First-principles data

Formula & Symmetry & Case & Method & Remark & ²⁹Si isotropic hyperfine coupling constant [MHz] & Anisotropic HF interaction constant b for ²⁹Si (defined by A∥ = a + 2b) [MHz] \\
\hline
diamond cubic Si & Fd-3m & S on Si's site next to a vacancy of Si, charge -1, spin 1/2, about Cs symmetry, nucleus: Si with 4 Si at 2.36 to 2.38 Å, 6.24 Å from the atom with the most spin, mean of 2 alike & DD-PBE0 on HSE06 geometries & sensitive to the k-mesh; rough, as it's sensitive to the k-mesh; the isotropic part lacks core polarization & -14.5 & -1.88 \\